Simulation summary

[DFT (r2SCAN)] Sc6In2ON (space group Fm-3m): free-carrier plasma frequency = 2.92 eV, square root of the mean-square Fermi velocity = 3.06 ×10⁵ m/s, ρλ = 18.6 ×10⁻¹⁶ Ω m²
[DFT (r2SCAN)] In3SbO7 (space group Cmcm): compression modulus = 181 GPa
[DFT (r2SCAN)] Sc6AgZn3 (space group P21/m): Sc–Ag nearest-neighbor distance = 2.72 Å, Sc–Zn nearest-neighbor distance = 2.73 Å, shortest Sc–Sc distance = 2.94 Å
[r2SCAN+U] YCr2MoO6 (space group R3): yttrium electric field gradient (V_zz) = 10.3 ×10²¹ V/m², EFG asymmetry (Y) = 0.00, molybdenum electric field gradient (V_zz) = 1.33 ×10²¹ V/m², EFG asymmetry (Mo) = 0.00, modulus of the molybdenum nuclear quadrupole coupling e²Qq/h = 0.709 MHz, position of the highest-frequency peak in the molybdenum NQR spectrum = 0.213 MHz
[hybrid DFT (HSE06)] MgMnV4O12 (space group C2): computed minimum vertical gap between the valence and conduction bands = 3.00 eV
[DFT (r2SCAN)] Mg4PdIn (space group I4/mcm): Im ε_inter at ħω = 3 eV = 6.0, Im ε_inter at ħω = 5 eV = 2.7
[DFT (r2SCAN)] La3Ir4Zn4 (space group Immm): resistivity–mean free path product along the worst axis = 41.8 ×10⁻¹⁶ Ω m²
[DFT (r2SCAN)] TaFeIrPt (space group Pmmm): saturation magnetisation μ_0M_s = 0.39 T, spin polarization P at the Fermi energy = -48 %
[r2SCAN+rVV10] La3AlC3 (space group Pmma): Im ε_inter at ħω = 3 eV = 6.9, Im ε_inter at ħω = 5 eV = 5.5
[DFT (r2SCAN)] YSc (space group Pmma): R at λ = 450 nm = 58 %, R at λ = 550 nm = 53 %, R at λ = 633 nm = 54 %, R at λ = 650 nm = 53 %
[DFT (r2SCAN)] Ti2Al (space group Pnma): resistivity–mean free path product along the worst axis = 42.6 ×10⁻¹⁶ Ω m²
[DFT (r2SCAN)] CrAl5 (space group P6322): Cr 3d projected DOS at the Fermi level (states/eV per Cr atom) = 0.88, Al 3p projected DOS at the Fermi level (states/eV per Al atom) = 0.14
[DFT (r2SCAN)] Hf3NbZn4 (space group P4/mmm): heat of formation = -0.16 eV per atom
[DFT (r2SCAN)] Nb2NiPd (space group P4/mmm): CIELAB lightness L* = 82, redness (a*) = 4, b* value = 5, C* value in CIELAB color space = 6
[DFT (r2SCAN)] LaMg4Ag (space group P-62m): number of 5d electrons per lanthanum atom in filled states = 3.1, occupied La 5d band centre relative to E_F = -1.17 eV, number of 4f electrons per lanthanum atom in filled states = 0.1, occupied La 4f band centre relative to E_F = -1.02 eV, number of 4d electrons per silver atom in filled states = 9.8, occupied Ag 4d band centre relative to E_F = -5.23 eV
[DFT (r2SCAN)] RaGa2SiS6 (space group P1): average Bader volume of Ra = 31.8 Å³, average Bader volume of Ga = 12.4 Å³, average Bader volume of Si = 5.7 Å³, average Bader volume of S = 29.2 Å³